| formula | space group | case | expt. | functional | remark | E_f [eV/atom] |
|---|---|---|---|---|---|---|
| Sn₅CdO₆ | Pmm2 | - | - | optB88-vdW | doubtful: it includes the strain energy of another functional's geometry | -1.34 |
| PbVO₂Se | P4/mmm | - | - | PBEsol | - | -1.24 |
| hexagonal CdTe | - | started as Cmc21 | CdTe (F-43m): formation enthalpy -99.6 kJ/mol (298 K) | r2SCAN+D3(BJ) | - | -0.52 |
| Mo₃Mn₃IrPd | Pm | - | - | PBEsol | doubtful: it includes the strain energy of another functional's geometry | 0.01 |
| SnPb2CGe2 | P3m1 | - | - | PBEsol | - | 0.74 |
| anatase HfO₂ | - | - | HfO2 (monoclinic, P21/c): formation enthalpy -1145 kJ/mol | LDA | doubtful: it includes the strain energy of another functional's geometry | -3.83 |
| Ga₄TeSeS₂ | P3m1 | - | - | LDA | doubtful: it includes the strain energy of another functional's geometry | -0.55 |
| ZnIn₂S₄ | Ama2 | - | - | r2SCAN | - | -0.81 |